Calculated properties

- F_O in a-InGaZnO4, site: O, original neighbors: Ga 1.86 Å, Ga 1.90 Å, Zn 2.06 Å, In 2.29 Å: HISS (remark: a learned potential made the glass; not checked against measurements; one site in one model; the ion has left its site, so it's more like an interstitial near a neutral vacancy) transition level below conduction band (+1/-1) -0.42 eV